Cl-decorated (20-21)[1-210] symmetric tilt grain boundary in hcp Ru, Ru-site substitution, solute areal density 1.39 nm⁻²; r2SCAN; minimum Cl–Ru separation 2.28 Å; Cl solute Bader net charge -0.50 e; change in grain boundary normal expansion with respect to the clean boundary 0.01 Å
the intermediate in the aqueous cleavage of the Si-O bond of Si(CH3)(OH)2-OH (a cluster model of a low-k organosilicate) by water, 3 further explicit waters, in pure water, associative path; at this point: adduct; B3LYP-D4/C-PCM; r(Si–O_leaving) 1.731 Å
the reaction MoCl4* → MoCl3* + Cl* on Mo(321) precovered with 7.2 CH3 per nm², 1.11 nm² cell; optB88-vdW//rev-vdW-DF2 (remark: the same calculation in rev-vdW-DF2 missed its lab check on clean surfaces' barriers; the layer rearranges into a higher form than its reference, and a lower one may exist; an adsorbed state may be short-lived; the saddle has no imaginary mode on a rigid slab; the search may have missed a lower arrangement of the layer); Ea from the adsorbed reactant 0.34 eV
Ga on Si's site near the interface of Si3N4 on the polar faces of Al0.25Ga0.75N, 2.8 Å into the amorphous Si3N4 from interface 2, the N face, (000-1), of Al0.25Ga0.75N against Si3N4, at a site bonded to 4 N; HSE06 (remark: one site in one model; shallow levels aren't counted); stable defect charge at EF − EV = 0, with EV that of Al0.25Ga0.75N 1 e; most stable defect charge when the Fermi energy is at the bottom of the Al0.25Ga0.75N conduction band -1 e
amorphous Ga2O3, O atom (bonded to 3 Ga; 3.74 Å from the defect) at interstitial H (charge +1; as a hydroxyl; nearest metals Ga at 2.3 Å, Ga at 2.6 Å, Ga at 2.7 Å, Ga at 2.7 Å and Ga at 2.9 Å); r2SCAN (remark: not checked against measurements; a learned potential made the glass; without the cell's charged background, about 0.2 eV higher per unit of positive charge; with the core hole its sign may differ); O 1s binding energy shift in the initial-state approximation, relative to the O mean in the pristine film 0.04 eV; ΔEB(O 1s, initial state) with respect to the same site in the defect-free cell 0.08 eV
elemental phosphorus [No. 64], cleavage on the (010) plane, A17 structure, setting a < c < b, interplanar spacing at the cut 3.22 Å; optB88-vdW on rescaled r2SCAN+rVV10 geometries (remark: not checked against measurements); work of cleavage into two relaxed (1×1) surfaces 0.485 J m-2; unrelaxed work of separation (both surfaces combined) 0.481 J m-2; maximum cohesive stress σ_max for rigid separation, estimated at the r2SCAN+rVV10 peak position 2.16 GPa
reactant complex of the gas-phase protolysis Nb((CH3)3CN)(N(CH3)2)3 + H2O2 → Nb((CH3)3CN)(N(CH3)2)2(OOH) + HN(CH3)2, in the singlet electronic state; PBE0-D3(BJ)//ωB97X-D3(BJ) (remark: not checked against measurements); relative enthalpy at 298 K (vs. separated reactants) -35.8 kJ/mol
free-standing (010) slab of polar orthorhombic (Pca21) Hf0.5Zr0.5O2 with 6 cation layers, Ps along c, interleaved Hf and Zr atomic layers, double-sided H2O adsorption, 1 per side per 27 Å² cell; r2SCAN on r2SCAN+rVV10 geometries (remark: the same calculation in r2SCAN+rVV10 missed its lab check; the bare film is only metastable); energy of adsorption on the initially bare film, per H2O (negative when energetically favoured) -1.897 eV
wurtzite ZnO [P63mc], interstitial Fe, charge +2, 4 unpaired electrons, no free-carrier scattering, 1e20 defects/cm³, averaged over directions; r2SCAN + T-matrix and Boltzmann transport (remark: this method missed its lab check on dopants that give free carriers; the defect's scattering is probably a little low; leaves out scattering by the defect's spin or reorientation); LTC at 300 K with the defect modelled as massless and altering only the interatomic force constants 27.2 W/mK
oxidation by aqueous peracetic acid (PAA) of the Ge–Ge bond in germanium modeled as a Ge(OH)F2–GeH3 cluster, stepwise oxidation mechanism, 3 additional explicit waters, etchant concentration 1 mol/L; r2SCAN-D4/SMD//B3LYP-D4 (remark: this method missed its lab check; in ωB97M-V/SMD it lies below a neighboring minimum, so is no barrier from that side); Gibbs free energy of the second transition state (H transfer) relative to the separated reactants at 25 °C 35.3 kJ/mol
Zn on Si's site near the interface of pseudomorphic Si0.75Ge0.25 on Si(001), 2.0 Å into the Si from interface 1, at a site bonded to 4 Si; HSE06 (remark: one site in one model; one charge is only metastable; a charge may be bound only by the small cell; this method missed its lab check); +1/0 trap level above the Si0.75Ge0.25 valence band edge -0.20 eV; Ec − E(+1/0), Si0.75Ge0.25 1.12 eV; +1/0 trap level above the silicon valence band edge 0.06 eV; E_CBM(Si) − ε(+1/0) 1.07 eV
reaction HfCp2(NH)* + H* → HfCp(NH)* + CpH* on Hf/N-terminated HfN(100); optB88-vdW//rev-vdW-DF2 (remark: the same calculation in rev-vdW-DF2 missed its lab check; an adsorbate's ring lies on the surface, and has nearly left its metal; the saddle is only one stage's, and another may be higher; the barrier may be far too high, as the path may not begin at the reactant's lowest pose; DFT didn't follow the whole path); activation energy relative to the separately adsorbed reactants 2.01 eV
amorphous In-Ga-Zn oxide (In:Ga:Zn = 3:2:1), In atom (with a share of the trapped electrons; neighbours O at 2.15, 2.23, 2.24, 2.26 and 2.61 Å; nearest metal In at 3.12 Å; 4.34 Å from the defect) at interstitial H (charge -1; as a hydroxyl; nearest metals Ga at 2.5 Å, In at 2.6 Å, Zn at 2.6 Å, Zn at 3.0 Å and In at 3.1 Å); r2SCAN ΔSCF (remark: not checked against measurements; a learned potential made the glass; it may ionize in a larger cell; metals trap two of the electrons, and in HSE06 such forms are almost never as stable as charge +1; includes a lasting rearrangement of the glass; without the cell's charged background, about 0.2 eV higher per unit of positive charge); In 3d binding energy relative to the average for indium in the defect-free film -0.32 eV
MgZn3Se4 [P-43m], Y on Mg's site, an ordered alloy; HSE06; r_min(Y–Se), charge state q = +1 2.69 Å; Δr(Y) from the lattice site, q = +1 0.01 Å
silicon carbodiimide nitride [No. 41], point defect Mo_{Si}; r2SCAN with HSE06 band edges; zero-phonon transition energy for electron capture by the q = +1 defect 3.57 eV; E_rel (e⁻ capture at q = +1) 0.70 eV; average phonon energy for electron capture in charge state +1 114 meV; classical barrier for electron capture by multiphonon emission at a center of charge +1 2.95 eV; full width at half maximum of the emission band at 300 K for electron capture at charge +1 0.67 eV
amorphous In2O3, In atom (with a share of the trapped electrons; neighbours O at 2.09, 2.12, 2.27 and 2.38 Å; nearest metal In at 3.05 Å; 1.94 Å from the defect) at an O vacancy holding one H (charge -1; as H on metal; the missing O was bonded to 4 In; nearest metals In at 1.9 Å, In at 2.2 Å, In at 2.4 Å, In at 2.4 Å and In at 3.4 Å); r2SCAN (remark: a learned potential made the glass; it may ionize in a larger cell; metals trap two of the electrons, and in HSE06 such forms are almost never as stable as charge +1; includes a lasting rearrangement of the glass); change in s-orbital occupation in the atomic sphere relative to the same atom in the defect-free structure 0.11
H-saturated 4H-SiC(0001) with single-bilayer steps, reaction AlCH3(g) + H* → AlH(CH3)* (insertion in a surface bond) at a surface C atom at a step's edge, lateral cell area of 2.62 nm²; transition-state theory on ωB97M-V//r2SCAN+rVV10 (remark: not checked against measurements; a barrierless path may exist); log10(rate/s⁻¹) per free site from the gas at 1 Torr, 1100 °C -1.7; log10(rate/s⁻¹) per free site from the gas at 1 Torr, 1350 °C -0.8; log10(rate/s⁻¹) per free site from the gas at 1 Torr, 1600 °C -0.1
rock-salt magnesium monoxide, N_{O}-N_{O} associate, charge +2, D2h symmetry, atom: one of the defect's two N, with 1 N and 4 Mg as neighbours; r2SCAN; largest principal self-force constant with all other atoms frozen 45.4 eV/Å²; intermediate principal value of the onsite force-constant tensor Φii (all other atoms clamped) 18.9 eV/Å²; self-force constant along the softest principal axis with the rest of the lattice frozen 7.68 eV/Å²
exchange reaction Si(CH2CH3)(CH3)3(g) + Zn(C2H5)2(g) → Si(CH2CH3)2(CH3)2(g) + Zn(C2H5)(CH3)(g); ωB97X-D3(BJ); length of the newly formed Si–C bond in the first product 1.88 Å; Mayer bond order between the newly bonded Si and C atoms in the first product 1.07; Hirshfeld charge of Si in the first product 0.38 e; d(Zn–C) of the new bond in the second product 1.94 Å; Zn–C Mayer bond order in the second product (new bond) 1.01; Hirshfeld charge of the zinc atom in the second product 0.48 e
Co(CO)3(NO)* → Co(CO)3* + NO* on the Co/Si-terminated CoSi(100) surface with 20.5 preadsorbed Co atoms/nm², lateral cell area: 1.17 nm²; optB88-vdW//rev-vdW-DF2 (remark: the same calculation in rev-vdW-DF2 missed its lab check on clean surfaces' barriers); ETS − E(gas-phase reactant) -3.41 eV
uncharged aqueous species [AgBr(H2O)2], distorted T-shaped, singlet; B3LYP-D4/C-PCM with no outer waters; d(O–H) of the most positively charged hydrogen 0.971 Å; E_ZPE 123.8 kJ/mol; coordination number of silver 3
anatase titanium(IV) oxide, point defect Cr_{Ti}, q = +2, S = 1, approx. Cs point group; PBEsol on HSE06 geometries (remark: a lower, rearranged state exists; the ground state is unsure; not a gapped ground state in this method); summed spin population Σρ(Cr) 0.95 electrons; summed spin population Σρ(O) 1.05 electrons; summed spin population Σρ(Ti) 0.01 electrons
LaAlO3 in the amorphous state, reaction Al-O + H2 → Al-H + H-O of one molecule with one Al-O bond, for cleavage of one typical Al–O bond of length 1.78 Å, Al center bound to 4 O, departing O bound to 2 Al and 1 La, angles at O of 114° and 122° to the bond; r2SCAN+rVV10 (remark: a learned potential made the glass); ΔE_ZPE (free gas + empty glass → pre-reactive complex) 0.14 eV
amorphous indium zinc oxide with an atomic In:Zn ratio of 1:2, 11 O atoms (those within 4 Å of the defect) at an O vacancy (charge 0; the missing O was bonded to 2 In and 2 Zn; nearest metals Zn at 1.5 Å, Zn at 1.6 Å, In at 2.3 Å, In at 2.6 Å and Zn at 2.9 Å); r2SCAN (remark: not checked against measurements; a learned potential made the glass); site-averaged initial-state O 1s CLBE shift relative to the same sites without the defect 0.04 eV
substitutional S replacing the dangling-bond N of the Ga3 back-bonded site near a SiO2–polar Al0.25Ga0.75N interface, interface 2 (SiO2 on N-polar Al0.25Ga0.75N(000-1)), 1.1 Å into the Al0.25Ga0.75N; r2SCAN (remark: one site in one model; shallow levels aren't counted; the defect moves or rebonds away from this site); stable defect charge at EF − EV = 0, with EV that of Al0.25Ga0.75N 2 e; most stable defect charge when the Fermi energy is at the bottom of the Al0.25Ga0.75N conduction band 0.00 e
surface-fluorinated monoclinic HfO2(001) bearing 7.6 bridging fluorine atoms per square nanometer, Si atom (bonded to 4 H) of intact adsorbed SiH4, 0.95 nm⁻² coverage; PBEsol ΔSCF on r2SCAN+rVV10 geometries (remark: not checked against measurements; one of several forms of this termination; the surface is metastable, as it has a lower form); silicon 2p3/2 core-electron binding energy shift (ΔCEBE) from Si bonded to 4 H in gaseous SiH4 -0.37 eV
amorphous InGaZnO_x (In/Ga/Zn molar ratio 2/1/2), Ga atom (with a share of the trapped electrons; neighbours O at 1.92, 1.93 and 1.94 Å; nearest metal Zn at 2.45 Å; 1.74 Å from the defect) at an O vacancy (charge 0; the missing O was bonded to 1 In, 1 Ga and 1 Zn; nearest metals Ga at 1.7 Å, Zn at 1.8 Å, Zn at 2.6 Å, In at 2.9 Å and Ga at 3.7 Å); r2SCAN (remark: not checked against measurements; a learned potential made the glass; with the core hole its sign may differ); Ga 1s binding energy shift in the initial-state approximation, relative to the Ga mean in the pristine film -0.17 eV; ΔEB(Ga 1s, initial state) with respect to the same site in the defect-free cell -0.28 eV
additional hafnium atom in the amorphous WSi2 matrix, relaxation started from the biggest holes in the network, averaged over sites; RPBE on r2SCAN geometries (remark: the same calculation in r2SCAN missed its lab check; a learned potential made the glass; single hops understate the barrier to diffusion); activation energy of the lowest-barrier elementary jump 1.53 eV; E_sol at the saddle point of the easiest hop, referenced to bulk Hf 0.42 eV
Ti_Ga at the 180° domain wall parallel to (21-30) in hexagonal wurtzite GaN, stepped IDB* (a kink each 2½ cells), propagating through movement of those kinks, net defect charge +1, one defect in each 87 Å² of wall; PBEsol on r2SCAN+rVV10 geometries (remark: not checked against measurements); clean-wall barrier for an equal wall area 1.095 eV
(001)-oriented SnF4 surface, ligand transfer F* + TiCl4 → Cl* + TiFCl3, which hands Cl to a top Sn atom (originally bonded to 6 F; already with 2 Cl in place of as many F), A = 1.65 nm² per surface cell; RPBE//r2SCAN+rVV10 (remark: not checked against measurements); adsorption energy of the reactant in the initial state, negative when bound 0.39 eV; energy of reaction between the separated reactants and the separated products -0.02 eV; ΔE_rxn (separated reactants → adsorbed products, before desorption) 0.92 eV; energy change on desorption of the gaseous product -0.94 eV
antipolar Pbca-HfO2 with 12.5% of the host cations replaced by aluminum and 3.12% of the oxygen sites left vacant to compensate, in-plane cell vectors of the polar phase's (111) plane scaled by -2% biaxial strain, own orientation of lowest energy, one special quasi-random Hf28Al4O62 cell; PBEsol (remark: not checked against measurements; a more distorted form of the stress-free polar phase is lower); energy relative to the polar o-phase (Pca2_1) film -26.8 meV per formula unit
SiCl3N(C(CH3)(NCH3))(CH3) on the CoSi2(110) surface terminated by both Co and Si; r2SCAN+rVV10//rev-vdW-DF2 (remark: the same calculation in rev-vdW-DF2 missed its lab check on binding energies; a lower, chelated state may have been missed); harmonic ΔG_ads at 200 °C, 10 Pa 0.62 eV; harmonic ΔG_ads at 300 °C, 10 Pa 0.92 eV; harmonic ΔG_ads at 400 °C, 10 Pa 1.22 eV